| compound | case | functional | remark | result |
|---|---|---|---|---|
| (111) face of TiN with NH filling all positions of the missing next nitrogen layer | Ti atom (in Cl3Ti; bonded to 3 Cl, and to 3 N of the surface) of the adsorbed product of the step N-H* + TiCl4 → N-TiCl3* + HCl, adsorbed at an areal density of 1.08/nm² | PBEsol ΔSCF on r²SCAN+rVV10 geometries | its lab check passed, but had no case like this; an idealized termination; the product may have lower forms; less sure for a transition metal in a compound | ΔBE(Ti 2p3/2) vs. the substrate peak 0.94 eV |
| clean C54-TiSi2(001) | surface Ti atom (bonded to 8 Si, and to Cl and Al of the adsorbate; 0.1 Å above the adsorbate-free surface's top heavy atom) beside reacted AlCl3 (inserted into a surface bond), adsorbed at an areal density of 0.64/nm² | r²SCAN ΔSCF on r²SCAN+rVV10 geometries | its lab check passed, but had no case like this; the thin slab distorts; the surface is metastable, as it has a lower form; other products may be lower | ΔBE(Ti 2p3/2) vs. the substrate peak 0.80 eV; initial-state contribution to the substrate-referenced titanium 2p3/2 binding-energy shift 1.25 eV; ΔBE_final(Ti 2p3/2) vs. substrate peak -0.45 eV |